r2SCAN+U gives MnFeO2 in C2/m, monoclinic an E_form of -1.69 eV per atom.

GGA-PBE predicts that V12S7 in P-6, hexagonal has a total magnetic moment per atom of 0.00 μ_B/atom.

HSE06+D3 gives AgAuI4 in P21/c an E_form of -0.11 eV per atom.

r2SCAN+U predicts that Sr2MnTaO6 in C2/m, monoclinic has a calculated density of 6.73 g/cm3 and an E_compound − E_competing phases of -23 meV atom⁻¹.